Simulation summary

formula	system	theory	remark	preferred charge state in the p-type limit (Fermi level at the Si<sub>0.25</sub>Ge<sub>0.75</sub> VBM) [e]	stable charge state at the CBM of Si<sub>0.25</sub>Ge<sub>0.75</sub> [e]
Ge dangling bond with mixed back-bonding (two Si, one Ge) near SiO<sub>2</sub>-covered relaxed Si<sub>0.25</sub>Ge<sub>0.75</sub>(001)	within Si<sub>0.25</sub>Ge<sub>0.75</sub>, 0.9 Å from interface no. 1	TASK	one site in one model; shallow levels aren't counted	0.00	-1